GGA-PBEsol run on Ag₂HgGeS₂Se₂ (space group Fmm2), Bi at the Se position, 1-in-8 replacement finished: substitution energy E_sub = 1.12 eV
HSE06 hybrid DFT run on L10 VRh, Ge at the Rh position, 1-in-16 replacement finished: substitution energy E_sub = -0.51 eV
HSE06 hybrid DFT run on Sc4IrPt2Zn (space group R-3m), Mg substituting for Sc (8-fold site), 1 in 16 finished: substitution energy E_sub = 0.66 eV
r2SCAN meta-GGA run on SrTaNO₂ (space group I4cm), Ba at the Sr position, 1-in-8 replacement finished: substitution energy E_sub = 0.37 eV
PET-OMat-S (machine-learned potential) run on Sc₄Rh₂CoZn (space group R-3m), Cu at the Rh position, 1-in-8 replacement finished: substitution energy E_sub = 1.30 eV
AM05 run on CdSn₃Se₄ (space group P4/mmm), Ge at the Sn position (site 2 of 2), 1-in-12 replacement (remark: doubtful: it includes the strain energy of another functional's geometry) finished: substitution energy E_sub = 0.83 eV
MACE-MPA-0 (machine-learned potential) run on double perovskite Sr2AlTaO6 (space group Fm-3m), Ca substituting for Sr, 1 in 8 finished: substitution energy E_sub = 0.25 eV
DFT-LDA run on BaLa₂S₄ (space group I-42d), Cl at the S position, 1-in-16 replacement (remark: doubtful: it includes the strain energy of another functional's geometry) finished: substitution energy E_sub = 0.30 eV
GGA-PBEsol run on La3Co2In4 (space group P3), Zn substituting for In (next to 3 In and 6 La), 1 in 12 finished: substitution energy E_sub = 0.22 eV
r2SCAN meta-GGA run on Zn₃Si₃WO₁₂ (space group R3), Li at the Zn position, 1-in-6 replacement finished: substitution energy E_sub = 0.81 eV
GGA-PBEsol run on In4N3As (space group Pmm2), Ge substituting for In (next to 2 N), 1 in 16 finished: substitution energy E_sub = 0.21 eV
PET-OMat-S (machine-learned potential) run on Sr₃Ag₈In₃ (space group C2/m), Zn at the In position (next to 6 Ag and 2 In), 1-in-6 replacement finished: substitution energy E_sub = 0.21 eV
HSE06 hybrid DFT run on Ca2Ag4Al5 (space group Fmmm), Zn substituting for Al (site 3 of 3), 1 in 15 finished: substitution energy E_sub = -0.04 eV
GGA-PBEsol run on Rh₂Pt₉Au (space group P4/mmm), Co at the Rh position, 1-in-4 replacement finished: substitution energy E_sub = -0.16 eV
MACE-MPA-0 (machine-learned potential) run on La₄Au₃Ag (space group Pm), Ba at the La position (site 4 of 4), 1-in-16 replacement finished: substitution energy E_sub = 0.48 eV
r2SCAN+D3(BJ) run on Hf₄ZrS₅Se₅ (space group P3m1), Te at the S position (site 2 of 5), 1-in-15 replacement finished: substitution energy E_sub = 1.39 eV